According to DFT (PBEsol), monoclinic CaBiBS4 (C2/m) has a mean electronic dielectric constant ε∞ of 7.057 and a mean long-wavelength refractive index of 2.656.
At the r²SCAN+D4 level, tetragonal MgCdZn2Te4 (P-42m) shows a mean electronic dielectric constant ε∞ of 6.945 and a mean long-wavelength refractive index of 2.635.